DFT results

Compound  Symmetry  Case  Functional  Remark  Result
the reaction SiH3Cl* → SiH3* + Cl* on Si-terminated tetragonal WSi2(112) precovered with 16.9 F per nm²  -  1.24 nm² cell  harmonic transition-state theory on optB88-vdW//rev-vdW-DF2  the same calculation in rev-vdW-DF2 missed its lab check on clean surfaces' barriers; the surface itself rearranges; the layer has a lower arrangement that the search missed; the layer rearranges into a higher form than its reference, and a lower one may exist; may include a further rebuilding of the surface  log10 k_fwd (s⁻¹) at 200 °C -31.8; log10 k_fwd (s⁻¹) at 300 °C -24.3; log10 k_fwd (s⁻¹) at 400 °C -19.0
the gas-phase dissociation HfI(NMe2)2⁺ → HfI(NMe2) + NMe2⁺ (rearranged)  -  -  ωB97M-V//ωB97X-D3(BJ)  not checked against measurements  ΔE_diss(0 K) 3.71 eV
OH-terminated α-cristobalite SiO2(101) with 4.9 single Si-OH groups per nm²  -  band of the bend of OH bonded to Si (mixed with the Si-O stretch of OH bonded to Si; bend of OH bonded to Hf and Si; the higher in wavenumber of 2 such; one mode per cell) at the reacting site after the step Hf-O-H* + AlMe3 → Hf-O-AlMe2* + CH4 (earlier: HfCl4 binds at O-H and loses Cl as HCl, then H2O replaces the grafted group's Cl with OH, releasing HCl (three times)), lateral cell size 1.6 nm²  PBEsol  not checked against measurements; the product may have lower forms; rough, from few k-points  total in-plane IR intensity per cell (both components added) 160 km/mol
N(CH3)2 on the Ni/Si-terminated NiSi(010) surface (b < a < c setting)  -  -  rev-vdW-DF2  -  net Bader charge of the adsorbate -0.74 e; ΔWF on adsorption, 1.16 nm² per adsorbate -0.76 eV; highest harmonic vibrational frequency of the adsorbate 3000 1/cm
interstitial-type H defect near the interface of an orthorhombic HfO2(100) layer on non-crystalline SiO2  -  4.0 Å deep on the o-HfO2 side of interface 2, +1 charge state bonded to 1 O, -1 charge state bonded to 3 Hf  TASK  one site in one model; the same calculation in HSE06 missed its lab check  ε(+1/-1) above the valence band of orthorhombic-phase HfO2 3.56 eV
amorphous ternary oxide containing gallium and zinc in a mole ratio of 1 to 2  -  Zn atom (neighbours O at 1.91, 2.00 and 2.09 Å; nearest metal Zn at 2.61 Å; 2.27 Å from the defect) at an O vacancy holding one H (charge 0; as H on metal; the missing O was bonded to 1 Ga and 3 Zn; nearest metals Ga at 2.0 Å, Zn at 2.0 Å, Zn at 2.3 Å, Zn at 2.4 Å and Ga at 3.6 Å)  r2SCAN  a learned potential made the glass; this form is never the stable one in HSE06  l = 0 component of the spin population in the atom's PAW augmentation sphere 0.070 electrons; on-site p spin magnetisation within the PAW radius 0.066 electrons; spin-up minus spin-down d occupation in the atom's PAW sphere 0.010 electrons
AlN(10-10), with one OH on each top Al and one H on each top N  -  band of the Al-O stretch of O bonded to Al and Hf (mixed with the Hf-O stretch of O bonded to Al and Hf; one mode per cell) at the reacting site after the step O-H* + HfCl4 → O-HfCl3* + HCl, 0.9 nm² cell  r2SCAN+rVV10  the product may have lower forms  average length of the bonds undergoing the stretching vibration 1.729 Å; Cartesian harmonic force constant k coupling the two atoms along their bond 17.7 eV/Å²; fraction of the band's vibrational character from the assigned motion 55 %
oxygen interstitial defect in a-In-Zn-O, In/Zn = 1/1  -  site-averaged  HISS + transition-state theory with r2SCAN prefactors  a learned potential made the glass; not checked against measurements; it may sooner change its charge at most sites; a lower hop is often missed  log10 of the lowest-barrier hop rate per second, charge -2, spare oxide ion moving on, at 100 °C 2.5; log10 of the lowest-barrier hop rate per second, charge -2, spare oxide ion moving on, at 250 °C 5.4; log10 of the lowest-barrier hop rate per second, charge -2, spare oxide ion moving on, at 400 °C 7.1
transition state of the gas-phase ligand exchange Hf(N(CH3)2)3Cp + AlCl3 → Hf(N(CH3)2)3Cl + AlCpCl2  -  reaction path with spin multiplicity 1  ωB97X-D3(BJ)  -  magnitude of the imaginary wavenumber 56 1/cm; length of the additional N-Al bond between the two reactants 1.87 Å; MBO of the extra N–Al bond between the two reactants 0.83; length of the additional H-Al bond between the two reactants 2.17 Å; MBO of the extra H–Al bond between the two reactants 0.13; Hirshfeld charge of the first reactant fragment 0.27 e
m-HfO2  -  Pb atom occupying a Hf lattice site (Pb_Hf), charge +1, spin 1/2, about C1 symmetry, nucleus: O with 3 Hf at 2.05 to 2.13 Å, 2.66 Å from the atom with the most spin  HSE06  -  oxygen-17 hyperfine interaction tensor eigenvalue closest to zero 2.32 MHz; intermediate-magnitude principal value of the ¹⁷O hyperfine tensor 2.70 MHz; ¹⁷O principal hyperfine coupling constant (largest in magnitude) -16.6 MHz; core spin-polarisation contribution to A_iso(¹⁷O) 5.26 MHz
Ta3N5  Cmcm  Be on Ta's site, on the 8f site with 6 N neighbours at a mean 2.09 Å  r2SCAN with HSE06 band edges  a charge may not be stable; a further charge may be stable  highest stable charge q 1 e; minimum stable charge state -3 e
unmodified GaN (10-10) surface  -  ordered monolayer of the phosphonic acid C8H19O3P (R-PO(OH)2 → RPO3H* + H*, R = octyl, H* on a surface anion), 3.04 molecules per square nanometre, with 1 in the computational cell  r2SCAN+rVV10 on rev-vdW-DF2 geometries  this kind of calculation missed its lab check; such changes were mostly too negative; protons moved, so the layer isn't quite the equation's product  work function shift ΔΦ on coating (vacuum-level step, excluding band bending) 0.61 eV
SiH3Br* dissociation to SiH2Br* and H* on Mo/Si-terminated t-MoSi2(110)  -  -  RPBE//rev-vdW-DF2  not checked against measurements  reaction energy at infinite separation of the adsorbed species 0.12 eV
transition state of the gas-phase reaction Mo(N(CH3)2)4 + cyclo[NHSiH2NHSiH2] → Mo(cyclo[NSiH2NHSiH2])(N(CH3)2)3 + HN(CH3)2  -  singlet path; second reactant: a molecular model of a silazane ring of two Si; surface modeled: silicon nitride  ωB97X-D3(BJ)  -  length of the developing hydrogen–nitrogen bond 1.33 Å; BO_Mayer(H–N) of the forming bond 0.38
InP  F-43m  Ni substituting for In at the In core of a 90° Shockley partial, Burgers vector 1/6⟨112⟩, line along ⟨110⟩, glide plane (111), core structure: glide set, with the double-period reconstruction, one defect per 16.7 Å of line  r2SCAN  not checked against measurements  Fermi level above the bulk VBM at which the defect in the bulk changes between charge states 0 and -1 0.40 eV
amorphous InGaZnO_x (In/Ga/Zn molar ratio 1/3/6)  -  O atom (bonded to 2 Ga and 1 Zn at 1.84 to 2.09 Å), defect-free quenched configuration #7  LAK on r2SCAN geometries  such values missed their lab check; a learned potential made the glass  ¹⁷O quadrupole coupling constant (C_Q) 5.16 MHz
β-Si3N4  -  Rh atom occupying a Si lattice site (Rh_Si), charge -2, spin 3/2, about Cs symmetry, nucleus: N with 2 Si at 1.65 Å and 1 Rh at 2.07 Å, 2.07 Å from the atom with the most spin  HSE06  -  ¹⁴N Fermi contact hyperfine constant 12.3 MHz; ¹⁴N anisotropic hyperfine constant b (A∥ = a + 2b) 1.11 MHz; ¹⁴N quadrupole coupling constant e²qQ/h -1.75 MHz; nuclear quadrupole coupling asymmetry η 0.20; net unpaired spin inside the atomic Voronoi polyhedron 0.136 electrons; local s-channel spin population (PAW-sphere projection) 0.013 electrons
Si4O5N2/Si(001)  -  O atom (bonded to 2 Si at 1.62 to 1.67 Å with an angle of 129°; 1.9 Å from the defect's centre; 5.2 Å into the amorphous Si4O5N2 from the other interface) at a Si dangling bond (backed by two N and one O) with added F (charge 0; 4.1 Å into the amorphous Si4O5N2 from the interface) in a stack  r2SCAN ΔSCF on HSE06 geometries  atoms' shifts narrowly missed their lab check; one small model of the interface  O 1s XPS peak shift toward higher binding energy from the average position inside the amorphous Si4O5N2 before the defect is introduced 0.53 eV
a-Ga2O3  -  Ga atom (bonded to 4 O; 3.34 Å from the defect) at an O vacancy (charge +2; the missing O was bonded to 3 Ga; nearest metals Ga at 1.9 Å, Ga at 2.4 Å, Ga at 2.7 Å, Ga at 3.0 Å and Ga at 3.2 Å)  LAK on r2SCAN geometries  such values missed their lab check; a learned potential made the glass  nuclear quadrupole coupling constant C_Q of ⁷¹Ga 12.6 MHz
amorphous InGaZnO_x (In/Ga/Zn molar ratio 1/4/1)  -  Ga atom (bonded to 4 O; 3.28 Å from the defect) at an O vacancy (charge 0; the missing O was bonded to 1 In and 2 Ga; nearest metals Ga at 1.8 Å, In at 1.8 Å, Ga at 2.6 Å, Ga at 3.3 Å and Ga at 3.3 Å)  LAK on r2SCAN geometries  such values missed their lab check; a learned potential made the glass  nuclear quadrupole coupling constant C_Q of ⁷¹Ga 9.7 MHz
amorphous ternary oxide containing indium and zinc in a mole ratio of 1 to 2  -  O atom (neighbours Zn at 1.97 Å (which has 4 O), Zn at 1.98 Å (4 O), Zn at 2.02 Å (4 O), In at 2.16 Å (6 O)), defect-free quenched configuration #3  r2SCAN  not checked against measurements; a learned potential made the glass  initial-state O 1s core-level binding energy shift relative to the O average in the defect-free film -0.12 eV
amorphous InGaZnO_x (In/Ga/Zn molar ratio 1/2/1)  -  O atom (bonded to 1 In, 1 Ga and 1 Zn; 2.44 Å from the defect) at interstitial H (charge -1; as H on metal; nearest metals Ga at 1.6 Å, Ga at 1.8 Å, Ga at 2.8 Å, In at 3.0 Å and Ga at 3.2 Å)  r2SCAN  not checked against measurements; a learned potential made the glass; usually not the lowest form at this charge; without the cell's charged background, about 0.2 eV higher per unit of positive charge; with the core hole its sign may differ  initial-state O 1s core-level binding energy shift relative to the O average in the defect-free film -0.20 eV; initial-state O 1s core-level binding energy shift relative to the same atom in the defect-free structure -0.29 eV
elementary step CHC(CF3)O* + O* → CC(CF3)O* + OH* on Ir(100)  -  -  harmonic transition-state theory on r2SCAN+rVV10//rev-vdW-DF2  the same calculation in rev-vdW-DF2 missed its lab check on barriers  log10 of the forward reaction rate per site in s⁻¹ at unit coverages and 200 °C 6.4; log10 of the forward reaction rate per site in s⁻¹ at unit coverages and 300 °C 7.6; log10 of the forward reaction rate per site in s⁻¹ at unit coverages and 400 °C 8.3; log10(k_rev/s⁻¹) at 300 °C, per site at unit coverages 9.2
diamond-cubic Ge  Fd-3m  Bi on Ge's site next to C on Ge's site, at the measured lattice, charge 0, spin 1/2, about C3v symmetry, nucleus: Bi with 1 C at 2.56 Å and 3 Ge at 2.71 to 2.72 Å, part of the defect, 2.56 Å from the atom with the most spin  r2SCAN on HSE06 geometries  -  net unpaired spin inside the atomic Voronoi polyhedron 0.048 electrons
reaction Si2H6* → 2 SiH3* on Si-terminated CoSi2(111) precovered with 0.7 iPr-dad per nm²  -  1.49 nm² cell, iPr-dad: 1,4-diisopropyl-1,4-diazabutadiene  rev-vdW-DF2  -  silicon–silicon distance in the transition structure (bond being broken) 2.59 Å; imaginary frequency of the transition state (magnitude, rigid slab) 170 1/cm; total net Bader charge of the adsorbed species in the TS geometry -0.05 e; ZPVE correction to the forward barrier height -0.03 eV
monoclinic ZrO2  -  Nb atom occupying a Zr lattice site paired with a La atom occupying a Zr lattice site (Nb_Zr–La_Zr), charge -1, spin 1/2, about C1 symmetry, nucleus: O with 3 Zr at 2.08 to 2.35 Å, 1 Nb at 2.25 Å and 1 O at 2.39 Å, 2.25 Å from the atom with the most spin  HSE06  the sign means little, as η is near 1  ¹⁷O C_Q -1.28 MHz; nuclear quadrupole coupling asymmetry η 0.98
rutile SnO2  P42/mnm  Sb on Sn's site next to Zn on Sn's site, charge +1, spin 1, about C1 symmetry, nucleus: Sn with 6 O at 2.00 to 2.16 Å, 2.16 Å from the atom with the most spin, mean of 2 alike  DD-PBE0 on HSE06 geometries  the isotropic part lacks core polarization  isotropic ¹¹⁹Sn hyperfine coupling constant A_iso 66.4 MHz; anisotropic ¹¹⁹Sn hyperfine coupling constant b (A∥ = a + 2b) 3.12 MHz
Si2H6* → 2 SiH3* reaction on the silicon-terminated (111) surface of the C54 polymorph of TiSi2 carrying 10.3 CH3 nm⁻²  -  simulation cell of 1.36 nm² in the surface plane  RPBE//rev-vdW-DF2  the surface itself rearranges; the layer rearranges into a lower form than its reference; an adsorbed state may be short-lived; the layer has a lower arrangement that the search missed; the barrier may be too high, as the path starts above the reactants' lowest state; the program warned about an electronic state; counts from the reactant's rearranged layer; the top may be too high, as its layer is in a higher form than the reactant's; may include a further rebuilding of the surface; the barrier may be too low, as DFT didn't follow the whole path; the reactant is unbound in this method, so this means little  forward activation barrier from the adsorbed reactant 3.45 eV
Bi3SbTe6  R-3m  Ta at an interstitial site (Ta_i), alloy with ordered site occupancies  DD-RSH-CAM  a lower state may be missing; spin-orbit coupling matters here, and is left out; less sure for a partly filled d or f shell; a charge may not be stable; an unsure finite-size correction; this method missed its lab check  ε(+3/+5) − E_v 0.07 eV; E_c − ε(+3/+5) 0.50 eV
one He guest atom on free-standing monolayer h-BN with a double vacancy (two neighbouring atoms removed)  -  transition-state structure for through-plane transport  HSE06-D3(BJ) on r2SCAN+rVV10 geometries  -  largest opposing on-site moment, absolute value inside the PAW augmentation sphere 0.66 Bohr magnetons; μ_max (PAW sphere) 0.66 Bohr magnetons; calculated electronic bandgap at the Gamma point (periodic sheet, 70 atoms) 3.34 eV
F-terminated bixbyite In2O3(111) (3.4 F nm⁻²)  -  top In atom (originally bonded to 3 O and 3 F) carrying 2 OiPr (the surface has 2 F fewer), lateral cell area of 1.78 nm²  r2SCAN+rVV10  -  Bader partial charge on the indium atom 1.97 e; combined Bader charge of the ligands -1.25 e; outward displacement of the In atom 0.10 Å; smallest bond length linking the indium atom to the surface 2.12 Å; number of unbroken bonds between the In atom and the surface 4
the gas-phase silylation Sc(N(CH3)2)3 + Si2H6 → Sc(N(CH3)2)2(SiH3) + SiH3N(CH3)2  -  -  transition-state theory with Eckart tunneling on PW6B95-D3(BJ)//ωB97X-D3(BJ)  not checked against measurements; overstated, as the saddle lies below the reactants  log10 of the bimolecular rate constant in cm³/(molecule·s) at 100 °C (high-pressure limit) -14.0; log10 of the bimolecular rate constant in cm³/(molecule·s) at 200 °C (high-pressure limit) -13.9; log10 of the bimolecular rate constant in cm³/(molecule·s) at 300 °C (high-pressure limit) -14.1; log10 of the bimolecular rate constant in cm³/(molecule·s) at 400 °C (high-pressure limit) -14.3